When orthorhombic Sr$_{2}$InMnO$_{5}$ (Ima2) is calculated with PBE+U, the magnetic moment per atom is 0.00 μ_B/atom.
We ran GGA-PBEsol on tetragonal La$_{2}$MnHfO$_{6}$ (P4/mmm) and found that its magnetic moment per atom is 0.26 μ_B/atom.
We ran SCAN on tetragonal RbMnTe$_{2}$ (I$\bar{4}$m2) ((100)-plane biaxial strain: +3%) and found that its magnetic moment per atom is 1.00 μ_B/atom.
When trigonal CuGaO$_{2}$ (P3m1) is calculated with GGA-PBEsol, the magnetic moment per atom is 0.02 μ_B/atom.
We ran GGA-PBE on orthorhombic Rb$_{3}$NiSn$_{4}$ (Pmmn) and found that its magnetic moment per atom is 0.00 μ_B/atom.
When Cs2RhCl3I3 (R3m) is calculated with GGA-PBE, the magnetic moment per atom is 0.10 μ_B/atom.
When B2 MnZn (Pm-3m) is calculated with rSCAN, the magnetic moment per atom is 0.00 μ_B/atom.
When orthorhombic TlMnTiO$_{4}$ (Pnma) is calculated with PBE+U, the magnetic moment per atom is 0.00 μ_B/atom.
When cubic CoNi$_{3}$Cu$_{8}$ (Pm$\bar{3}$m) (under biaxial strain of -3.6% in the (110) plane, other dimensions fixed) is calculated with GGA-PBE, the magnetic moment per atom is 0.12 μ_B/atom.
We ran vdW-DF-cx on MoCrTe4 (P-6m2) and found that its magnetic moment per atom is 0.34 μ_B/atom.
We ran GGA-PBEsol on tetragonal TiMnN (I$\bar{4}$m2) and found that its magnetic moment per atom is 0.87 μ_B/atom.
We ran GGA-PBEsol on tetragonal YCoAgB$_{2}$ (I$\bar{4}$m2) and found that its magnetic moment per atom is 0.10 μ_B/atom.
We ran GGA-PBE on TiCo (P4/nmm) and found that its magnetic moment per atom is 0.53 μ_B/atom.
When ferberite (FeWO$_{4}$) (P2/c) (alternating spin-up and spin-down (001) planes) is calculated with LAK, the magnetic moment per atom is 0.00 μ_B/atom.
We ran PW91 on L12 TiCo$_{3}$ (Pm$\bar{3}$m) and found that its magnetic moment per atom is 0.58 μ_B/atom.
When tetragonal Ba$_{2}$RuTaO$_{6}$ (P4/mmm) is calculated with PW91, the magnetic moment per atom is 0.10 μ_B/atom.
We ran PBE+U on MgCoIr3O8 (P63mc) and found that its magnetic moment per atom is 0.17 μ_B/atom.
When orthorhombic NbMoV$_{2}$O$_{8}$ (Pmmm) ((001)-plane biaxial strain: +0.8%) is calculated with GGA-PBE, the magnetic moment per atom is 0.33 μ_B/atom.
We ran r2SCAN+rVV10 on trigonal Re$_{2}$SeTe$_{3}$ (P3m1) and found that its magnetic moment per atom is 0.30 μ_B/atom.
We ran GGA-PBEsol on monoclinic Mn$_{2}$SiTeO$_{7}$ (Cm) (under biaxial strain of -2.4% in the (001) plane, other dimensions fixed) and found that its magnetic moment per atom is 0.73 μ_B/atom.
We ran LDA+U on PVO3 (P4mm) (at 5 GPa) and found that its magnetic moment per atom is 0.24 μ_B/atom.
We ran PBE+D2 on orthorhombic RuCoPdNi (Pmmm) (constrained to the FeCoPdNi lattice) and found that its magnetic moment per atom is 0.95 μ_B/atom.
When monoclinic Mn$_{2}$VPO$_{7}$ (Cm) is calculated with r²SCAN, the magnetic moment per atom is 0.91 μ_B/atom.
We ran HSE06 on a 2D form of MnI$_{2}$ (+2% uniaxial strain along the shortest lattice vector) and found that its magnetic moment per atom is 0.00 μ_B/atom.
We ran SCAN on CoZnO2 (R-3m) (started as R-3m) and found that its magnetic moment per atom is 0.75 μ_B/atom.
When orthorhombic HfZr$_{2}$VN$_{4}$ (Pmm2) is calculated with HSE06, the magnetic moment per atom is 0.28 μ_B/atom.
We ran GGA-PBEsol on rhombohedral PtCo$_{3}$SiS$_{2}$ (R$\bar{3}$m) (at 10 gigapascals) and found that its magnetic moment per atom is 0.26 μ_B/atom.
When B2 NiMn (Pm-3m) (at 1.5 GPa) is calculated with PBEsol+SOC, the magnetic moment per atom is 2.15 μ_B/atom.
When cubic Co (Fd$\bar{3}$m) is calculated with WC, the magnetic moment per atom is 1.73 μ_B/atom. In the lab, Co (P63/mmc) shows a saturation moment per atom of 1.7 μB (bulk).
When orthorhombic Ir$_{5}$CoAl$_{6}$ (Cmmm) (ε_[100] = +1%, uniaxial) is calculated with GGA-PBE, the magnetic moment per atom is 0.05 μ_B/atom.
We ran GGA-PBE on trigonal FeNi$_{5}$ (P$\bar{3}$m1) (ε_[0001] = -2.4%, uniaxial) and found that its magnetic moment per atom is 0.94 μ_B/atom.
We ran WC on tetragonal SrCoNO$_{2}$ (P4/mmm) and found that its magnetic moment per atom is 0.11 μ_B/atom.